- La2AsN in P2/c: r2SCAN+rVV10 mean Bader effective charge Q_B of La 1.71 e, mean Bader effective charge Q_B of As -1.68 e, mean Bader effective charge Q_B of N -1.74 e
- CaIrSb2 in P4/nmm, no. 129: r2SCAN mean Bader effective charge Q_B of Ca 1.39 e, mean Bader effective charge Q_B of Ir -0.89 e, mean Bader effective charge Q_B of Sb -0.25 e